Simulation summary

Formula; Space group; Case; Method; Remark; Result
Ru diffusion along the coincidence interface of Cu(111) with N-terminated WC-type TaN(0001); -; matched at 4:3 surface cells, rotated by 30°, TaN strained by -0.6% and -0.6%; GGA-PBEsol; "the same calculation in r2SCAN missed its lab check; an idealized interface"; segregation energy from its most stable site in bulk Cu (negative if bound) -0.31 eV
complex of one nitrogen vacancy and 2 hydrogen atoms near the interface of Al₂O₃ on GaN(0001); -; distance from interface 1 4.1 Å, within GaN, (0001) Ga-face in contact with Al₂O₃; HSE; "one site in one model; one charge is only metastable; this method missed its lab check"; transition level above valence band of GaN (+1/0) 3.28 eV
α-cristobalite SiO₂(101) at a hydroxyl coverage of 4.9 nm⁻² (one OH per silanol Si); -; "reaction O-SiHCl2* + NH3 → O-SiCl2(NH2)* + H2 (co-reactant's ligand exchange; following O-H* + SiHCl3 → O-SiHCl2* + HCl; the grafted Si is bonded to one O of the surface), lateral cell size 1.63 nm²"; r²SCAN+rVV10; not checked against measurements; "adsorption energy before reaction (negative if bound) -0.75 eV; reaction energy (from the separated reactants to the separated products) -0.76 eV; reaction energy (from the separated reactants to the separated products, at the best site found) -0.90 eV; reaction energy (from the separated reactants to the adsorbed products, before desorption) -0.85 eV; desorption energy of the gaseous product 0.09 eV"
beta-Ga2O3; C2/m; Se on O's site, on the O site with 3 Ga neighbours at a mean 1.91 Å, net spin 1 μB at charge +3 and 0 μB at charge +2; DD-r²SCAN; "one charge is never the lowest (negative U); such values missed their lab check"; emission width at 0 K (electron capture at charge +3) 0.54 eV
elementary step CH₃CH₂I* → CH₂CH₂I* + H* on N(CH₃)₂-covered Mo(110) with 4.5 preadsorbed N(CH₃)₂ per nm²; -; lateral cell area: 1.12 nm²; r²SCAN+rVV10//rev-vdW-DF2; "the same calculation in rev-vdW-DF2 missed its lab check on clean surfaces' barriers; the program warned about an electronic state; the layer rearranges into a higher form than its reference, and a lower one may exist; a lower path, on which other bonds change too, may exist; a reactant or product has no intact minimum"; activation barrier from the adsorbed reactant 1.08 eV
LaF₃(0001) facet; -; ligand transfer F* + SiFCl3 → Cl* + SiF2Cl2, which hands Cl to a top La atom (originally bonded to 9 F), A = 1.33 nm² per surface cell; RPBE//r²SCAN+rVV10; "not checked against measurements; other bonds change too"; "adsorption energy before reaction (negative if bound) 0.53 eV; reaction energy (from the separated reactants to the separated products) -0.41 eV; reaction energy (from the separated reactants to the adsorbed products, before desorption) -0.05 eV; desorption energy of the gaseous product -0.36 eV"
monoclinic BiSbTe₃; P2/m; I atom occupying a Te lattice site (ITe), ordered alloy, 2n site with mixed 1 Sb / 2 Bi coordination, mean neighbour distance 3.04 Å; HSE; "a further charge may be stable; this method missed its lab check"; "highest stable charge 1 e; lowest stable charge 0.00 e"
atomic N adsorbed on bare 4H-SiC(11-20); -; coverage of 0.93 nm⁻²; r²SCAN+rVV10; a bond of the surface opens; "deformation energy of the surface 2.33 eV; interaction energy of the deformed adsorbate and surface -6.79 eV; nonlocal dispersion term of the adsorption energy -0.09 eV; zero-point energy change on adsorption 0.11 eV; highest harmonic wavenumber of the adsorbate 1031 cm-1"
gallium zinc oxide (amorphous, 5 Ga per 1 Zn); -; Ga atom (bonded to 4 O at 1.85 to 1.87 Å), no defects, quench #5; r²SCAN; "such values missed their lab check; a learned potential made the glass"; "quadrupole coupling C_Q of ⁷¹Ga -17.1 MHz; field-gradient asymmetry η 0.43"
cubic strontium titanium oxide; -; Cd atom occupying a Ti lattice site (CdTi); DD-RSH-CAM; a further charge may be stable; "highest stable charge 1 e; lowest stable charge -2 e"
gallium zinc oxide (amorphous, 1 Ga per 1 Zn); -; "O atom (neighbours Ga at 1.83 Å (which has 4 O), Ga at 1.86 Å (4 O), Zn at 2.09 Å (3 O); 3.44 Å from the defect) at an O vacancy holding one H (charge 0; as H on metal; the missing O was bonded to 1 Ga and 3 Zn; nearest metals Zn at 1.8 Å, Ga at 1.9 Å, Zn at 1.9 Å, Zn at 2.0 Å and Zn at 3.7 Å)"; r²SCAN; "a learned potential made the glass; it may ionize in a larger cell; this form is never the stable one in HSE06"; "net s spin on the atom (in its PAW sphere) 0.010 electrons; net p spin on the atom (in its PAW sphere) 0.036 electrons"
reaction Hf(CH3NCH2)(N(CH3)2)3* → Hf(N(CH3)2)3* + CH3NCH2* on Si-terminated HfSi(210) (axes b < c < a); -; -; rev-vdW-DF2; this method missed its lab check; activation barrier from the adsorbed reactant 0.77 eV
cubic tantalum(IV) carbide; Fm-3m; freestanding 1.34 nm (100) film, 6-atomic-layer film with current flowing along [001] at 300 K; PBEsol on rescaled r²SCAN geometries; not checked against measurements; "ballistic conductance per width 15.0 G₀/nm; ballistic conductance per cross-sectional area 0.872 ×10¹⁵ S/m²; ratio to the bulk's ballistic conductance per area 0.917; ratio to the bulk's conductivity (at the same constant relaxation time) 0.819"
SiH₂I₂* dissociation into SiHI₂* and H* on the Si-terminated (112) surface of tetragonal WSi₂ with 12.9 preadsorbed O atoms per nm²; -; lateral cell area: 1.24 nm²; harmonic transition-state theory on optB88-vdW//rev-vdW-DF2; "the same calculation in rev-vdW-DF2 missed its lab check on clean surfaces' barriers; the surface itself rearranges; it may split as it lands; may include a further rebuilding of the surface"; "log10 of the forward rate constant in s⁻¹ (200 °C) -1.2; log10 of the forward rate constant in s⁻¹ (300 °C) 1.2; log10 of the forward rate constant in s⁻¹ (400 °C) 2.9"
amorphous In-Zn oxide (In:Zn = 1:2); -; O atom (neighbours Zn at 1.90 Å (which has 4 O), Zn at 2.07 Å (4 O), In at 2.24 Å (5 O), In at 2.26 Å (6 O)), defect-free, quenched sample 4, 1 eV broadening, energy scale calibrated to ZnO's measured peak; r²SCAN with half a core hole; "not checked against measurements; a learned potential made the glass"; "peak cross-section of the O K-edge absorption (1st of 3 peaks) 0.95 Mb; peak cross-section of the O K-edge absorption (2nd of 3 peaks) 1.05 Mb; peak cross-section of the O K-edge absorption (3rd of 3 peaks) 0.45 Mb"
indium gallium oxide (amorphous, 3 In per 1 Ga); -; "In atom (bonded to 6 O; 2.82 Å from the defect) at interstitial H (charge +1; as a hydroxyl; nearest metals In at 2.4 Å, In at 2.4 Å, In at 2.8 Å, In at 2.9 Å and In at 2.9 Å)"; r²SCAN; "such values missed their lab check, which had only other elements; a learned potential made the glass"; "quadrupole coupling C_Q of ¹¹⁵In 254 MHz; field-gradient asymmetry η 0.35"
indium gallium oxide (amorphous, 1 In per 5 Ga); -; "O atom (bonded to 3 Ga; 2.77 Å from the defect) at interstitial H (charge -1; as H on metal; nearest metals Ga at 1.6 Å, In at 2.3 Å, Ga at 3.0 Å, In at 3.1 Å and Ga at 3.2 Å)"; r²SCAN; "such values missed their lab check; a learned potential made the glass; usually not the lowest form at this charge"; "quadrupole coupling C_Q of ¹⁷O 3.60 MHz; field-gradient asymmetry η 0.27"
fluorinated monoclinic HfO₂(-111) at a coverage of 18.3 F nm⁻²; -; one impact of a neutral 75 eV Ar atom, θi = 0°, b = 1.14 Å from F at +1.0 Å and 1.30 Å from Hf at −0.5 Å relative to the top, T_slab = 0 K; r²SCAN+rVV10 on r²SCAN geometries; "not checked against measurements; a longer run might end differently; one trajectory, not a mean"; lasting energy change (of the relaxed slab holding the Ar and whatever left it, at rest, over the untouched slab and the free projectile) 3.75 eV
Cl/Ge(100)-(2×1) (1 ML, one Cl per dimer atom); -; "N atom (in C8H24HfN4; bonded to 2 C and Hf, and to Ge of the surface) of reacted Hf(NMe2)4 (turned into C8H24ClHfN4 (with Cl from the slab, on Ge)), surface coverage 0.78 nm⁻²"; HSE06 ΔSCF on r²SCAN+rVV10 geometries; "its lab check passed, but had no case like this; other products may be lower"; core-level N 1s binding energy (from the vacuum level of the adsorbate-free surface, calibrated to one measured line) 404.44 eV
P-doped CdTe (F-43m, 4.5×10²⁰ cm⁻³, 3.12% of Te sites substituted); -; neutral dopants in a periodic supercell, lattice constants fixed at the undoped r2SCAN+rVV10 values, without SOC; LAK on r²SCAN geometries; the same calculation in HSE06 missed its lab check; "theoretical change in the band gap (undoped host with as many holes in jellium) 0.007 eV; rise of the absorption edge (undoped host with as many holes in jellium) 0.257 eV; optical effective mass (undoped host with as many holes in jellium) 0.622 m_e; unscreened plasma energy (undoped host with as many holes in jellium) 1.00 eV"
orthorhombic ReAl₆; Cmcm; Al-rich by 0.2 at.%; PBEsol + dilute-defect thermodynamics; "the same calculation in r2SCAN missed its lab check on diffusion in compounds; a lower path may exist; may depend on the cell's size"; effective activation energy at 300 °C of diffusion by the divacancy, formation plus migration (along a) 4.59 eV
a Si dangling bond (backed by two O and one Si) near the interface of SiO2 on Si(110); -; 1.4 Å into the amorphous SiO2 from interface 1, total charge 0, reaction: among the atoms of Si• + H2S, a step that breaks S-H and forms Si-H; HISS; "one path at one site in one model; a more direct path may be much lower; the products have a lower arrangement; not checked against measurements"; reverse barrier 0.49 eV
aqueous-phase F⁻ attack that cleaves the Si–N bond of the SiN_x model cluster Si(OH)₃-NHSiH₃; -; with 2 extra explicit water molecules and 1 M etchant, via an associative route; ωB97M-V/SMD//B3LYP-D4; this method missed its lab check; "Gibbs energy of the reactant complex relative to the separated reactants (25 °C) -0.4 kJ/mol; Gibbs energy of the first transition state relative to the separated reactants (Si-F forms, 25 °C) 11.6 kJ/mol; Gibbs energy of the first intermediate relative to the separated reactants (adduct, 25 °C) 9.8 kJ/mol; Gibbs energy of the second transition state relative to the separated reactants (H transfer, 25 °C) 50.2 kJ/mol; Gibbs energy of the second intermediate relative to the separated reactants (adduct, 25 °C) 48.9 kJ/mol; Gibbs energy of the third intermediate relative to the separated reactants (adduct, 25 °C) 33.6 kJ/mol"
zinc-blende CdTe; F-43m; interstitial Al; r²SCAN+rVV10; "the spin is unsure; a lower state may be missing"; unpaired electrons (charge +3) 0.0